Simulation summary

DFT-PBEsol predicts that the band of the scissor of NH2 bonded to N (mixed with the wag of NH2 bonded to N; one mode per cell) at the reacting site after the step N-MoF5* + N2H4 → N-MoF4(NHNH2)* + HF (earlier: MoF6 binds at N-H and loses F as HF; one surface proton had also moved) on β-Si3N4(0001) surface terminated with 6.0 NH2 and 6.0 NH per nm² (1.5 nm² per periodic cell) (remark: not checked against measurements; the product may have lower forms; rough, from few k-points) has an infrared intensity per cell, sum of the two in-plane polarizations of 6.3 km/mol.
DFT-PBEsol predicts that the band of the rock of CH3 bonded to Si (mixed with the symmetric Si-O stretch of O bonded to two Si; the 2nd highest in wavenumber of 3 such; 2 modes per cell) at the reacting site after the step O-H* + O-SiMe2(NMe2)* → (O)2SiMe2* + HNMe2 (earlier: SiMe2(NMe2)2 binds at O-H and loses NMe2 as HNMe2) on amorphous SiO2 with 4.1 OH per nm² (1.5 nm² cell) (remark: not checked against measurements; one small patch, and a learned potential made the glass; the product may have lower forms; rough, from few k-points) has an infrared intensity per cell, sum of the two in-plane polarizations of 110 km/mol.
DFT-PBEsol gives the band of the bend of GeH bonded to Ge and two Si (the lower in wavenumber of 2 such; one mode per cell) at the reacting site after the step H2O(g) → OH* + H* (at the two atoms of one dimer (bare Ge and bare Ge)) on otherwise H-terminated Si(001)-2×1 (2.4 nm² per periodic cell) (remark: not checked against measurements; the product may have lower forms; rough, from few k-points) an infrared intensity per cell, sum of the two in-plane polarizations of 220 km/mol.
DFT-PBEsol gives the band of the bend of OH bonded to two Hf (the 3rd highest in wavenumber of 4 such; one mode per cell) at the reacting site before the step (O)2HfCl2* + H2O → (O)2HfCl(OH)* + HCl (earlier: HfCl4 binds at O-H and loses Cl as HCl, then the grafted group loses Cl as HCl to another O-H) on hydroxylated monoclinic HfO2(-111), with 2.3 terminal OH and 2.3 bridging OH per nm² (1.3 nm² cell) (remark: not checked against measurements; rough, from few k-points) an infrared intensity per cell, sum of the two in-plane polarizations of 150 km/mol.
rev-vdW-DF2 gives the band of the bend of OH bonded to two Al (the 3rd highest in wavenumber of 6 such; one mode per cell) on amorphous Al2O3 with a surface OH density of 7.2 nm⁻² (1.1 nm² per periodic cell) (remark: not checked against measurements; one small patch, and a learned potential made the glass) an I_IR per cell (E ⊥ surface) of 5.3 km/mol.
DFT-PBEsol predicts that the band of the N-H stretch of NH bonded to Al and Hf (one mode per cell) at the reacting site after the step N-H* + Hf(NEtMe)4 → N-Hf(NEtMe)3* + HNEtMe on AlN(10-10) with all Al on-top sites singly occupied by NH2 and all N on-top sites by H (0.9 nm² per periodic cell) (remark: not checked against measurements; the product may have lower forms) has an I_IR per cell (E ⊥ surface) of 0.3 km/mol.